Simulation summary

Formula	Symmetry	Method	Energy of mixing ΔE_mix (reference states: Zn5S2SeTe2 and Mg5S2SeTe2, both in space group Cm) [meV per atom]
Mg2Zn3S2SeTe2	Cm, monoclinic	PBEsol+D3(BJ)	18.80
Mg3Zn2S2SeTe2	Cm, monoclinic	PBEsol+D3(BJ)	30.15